Rb₃OsSe₄ (space group I4/mmm)
functional: r2SCAN
remark: doubtful
average volume per atom: 32.8 A^3/atom